1. CuVF6 (P-1): r2SCAN+U shear modulus 27 GPa, Young's modulus 62 GPa